{"compound": "As on Ga's site near the interface of Al2O3 on In0.5Ga0.5As(110)", "system": "9.1 Å into the In0.5Ga0.5As from interface 2, the lower (110) face of In0.5Ga0.5As against Al2O3, at a site bonded to 4 As", "method": "DFT-HSE06", "remark": "one site in one model; this method missed its lab check", "isotropic part of the 75As hyperfine tensor at the atom with the largest spin, charge state +1 [MHz]": 236.6}